Simulation summary

We ran r2SCAN meta-GGA on HfRhCu4 (F-43m) and found that its ε$_2$ at 0.5 eV excluding the intraband (Drude) term is 69, its ε$_2$ at 0.75 eV excluding the intraband (Drude) term is 51, its ε$_2$ at 1 eV excluding the intraband (Drude) term is 37, its ε$_2$ at 1.25 eV excluding the intraband (Drude) term is 35, its ε$_2$ at 1.5 eV excluding the intraband (Drude) term is 22 and its ε$_2$ at 2 eV excluding the intraband (Drude) term is 21.

We ran r2SCAN meta-GGA on Sc$_2$PdB$_6$ (Pbam, #55) and found that its ε$_2$ at 0.5 eV excluding the intraband (Drude) term is 72, its ε$_2$ at 0.75 eV excluding the intraband (Drude) term is 46, its ε$_2$ at 1 eV excluding the intraband (Drude) term is 27, its ε$_2$ at 1.25 eV excluding the intraband (Drude) term is 19, its ε$_2$ at 1.5 eV excluding the intraband (Drude) term is 15 and its ε$_2$ at 2 eV excluding the intraband (Drude) term is 16.

When WPt$_6$Cu (P4/mmm, #123) is calculated with r2SCAN meta-GGA, the ε$_2$ at 3 eV excluding the intraband (Drude) term is 19 and the ε$_2$ at 5 eV excluding the intraband (Drude) term is 6.6.

We ran r2SCAN meta-GGA on NiCuBi$_2$ (P$\bar{3}$m1, #164) and found that its ε$_2$ at 3 eV excluding the intraband (Drude) term is 13 and its ε$_2$ at 5 eV excluding the intraband (Drude) term is 6.2.

We ran r2SCAN meta-GGA on TaNiRuIr (Pmmm, #47) and found that its ε$_2$ at 0.5 eV excluding the intraband (Drude) term is 41, its ε$_2$ at 0.75 eV excluding the intraband (Drude) term is 33, its ε$_2$ at 1 eV excluding the intraband (Drude) term is 36, its ε$_2$ at 1.25 eV excluding the intraband (Drude) term is 31, its ε$_2$ at 1.5 eV excluding the intraband (Drude) term is 32 and its ε$_2$ at 2 eV excluding the intraband (Drude) term is 36.

We ran r2SCAN meta-GGA on Sc$_2$Pt$_4$ZnSi$_3$ (P$\bar{4}$m2, #115) and found that its ε$_2$ at 0.5 eV excluding the intraband (Drude) term is 77, its ε$_2$ at 0.75 eV excluding the intraband (Drude) term is 38, its ε$_2$ at 1 eV excluding the intraband (Drude) term is 27, its ε$_2$ at 1.25 eV excluding the intraband (Drude) term is 21, its ε$_2$ at 1.5 eV excluding the intraband (Drude) term is 17 and its ε$_2$ at 2 eV excluding the intraband (Drude) term is 13.

We ran r2SCAN meta-GGA on Sc$_3$NiSi$_2$ (Pnma, #62) and found that its ε$_2$ at 3 eV excluding the intraband (Drude) term is 10 and its ε$_2$ at 5 eV excluding the intraband (Drude) term is 9.4.

We ran r2SCAN meta-GGA on Sc4In3Si (Pmm2) and found that its ε$_2$ at 3 eV excluding the intraband (Drude) term is 8.5 and its ε$_2$ at 5 eV excluding the intraband (Drude) term is 14.

We ran r2SCAN meta-GGA on Sr$_5$ZnGa$_4$ (P4/mmm, #123) and found that its ε$_2$ at 0.5 eV excluding the intraband (Drude) term is 55, its ε$_2$ at 0.75 eV excluding the intraband (Drude) term is 32, its ε$_2$ at 1 eV excluding the intraband (Drude) term is 19, its ε$_2$ at 1.25 eV excluding the intraband (Drude) term is 18, its ε$_2$ at 1.5 eV excluding the intraband (Drude) term is 16 and its ε$_2$ at 2 eV excluding the intraband (Drude) term is 10.

When Ba2Bi3Sb2 (C2/m) is calculated with r²SCAN+rVV10, the ε$_2$ at 3 eV excluding the intraband (Drude) term is 11 and the ε$_2$ at 5 eV excluding the intraband (Drude) term is 7.0.

When Ca$_3$ZrRh$_4$ (P4/mmm, #123) is calculated with r2SCAN meta-GGA, the ε$_2$ at 0.5 eV excluding the intraband (Drude) term is 84, the ε$_2$ at 0.75 eV excluding the intraband (Drude) term is 50, the ε$_2$ at 1 eV excluding the intraband (Drude) term is 33, the ε$_2$ at 1.25 eV excluding the intraband (Drude) term is 19, the ε$_2$ at 1.5 eV excluding the intraband (Drude) term is 15 and the ε$_2$ at 2 eV excluding the intraband (Drude) term is 10.

We ran r2SCAN meta-GGA on Ca$_2$Ir$_3$Ge$_4$ (Cmce, #64) and found that its ε$_2$ at 3 eV excluding the intraband (Drude) term is 10 and its ε$_2$ at 5 eV excluding the intraband (Drude) term is 9.3.

We ran r2SCAN meta-GGA on Sc$_4$GaSnN$_2$ (P$\bar{6}$m2, #187) and found that its ε$_2$ at 3 eV excluding the intraband (Drude) term is 10 and its ε$_2$ at 5 eV excluding the intraband (Drude) term is 8.9.

We ran r2SCAN meta-GGA on Pd$_7$Bi (Fm$\bar{3}$m, #225) and found that its ε$_2$ at 0.5 eV excluding the intraband (Drude) term is 95, its ε$_2$ at 0.75 eV excluding the intraband (Drude) term is 67, its ε$_2$ at 1 eV excluding the intraband (Drude) term is 57, its ε$_2$ at 1.25 eV excluding the intraband (Drude) term is 46, its ε$_2$ at 1.5 eV excluding the intraband (Drude) term is 36 and its ε$_2$ at 2 eV excluding the intraband (Drude) term is 23.

When Rh3PdZn4 (I4/mmm) is calculated with r2SCAN meta-GGA, the ε$_2$ at 0.5 eV excluding the intraband (Drude) term is 51, the ε$_2$ at 0.75 eV excluding the intraband (Drude) term is 23, the ε$_2$ at 1 eV excluding the intraband (Drude) term is 18, the ε$_2$ at 1.25 eV excluding the intraband (Drude) term is 15, the ε$_2$ at 1.5 eV excluding the intraband (Drude) term is 14 and the ε$_2$ at 2 eV excluding the intraband (Drude) term is 16.

When HfZrNi (Fddd, #70) is calculated with r2SCAN meta-GGA, the ε$_2$ at 0.5 eV excluding the intraband (Drude) term is 101, the ε$_2$ at 0.75 eV excluding the intraband (Drude) term is 72, the ε$_2$ at 1 eV excluding the intraband (Drude) term is 57, the ε$_2$ at 1.25 eV excluding the intraband (Drude) term is 45, the ε$_2$ at 1.5 eV excluding the intraband (Drude) term is 36 and the ε$_2$ at 2 eV excluding the intraband (Drude) term is 23.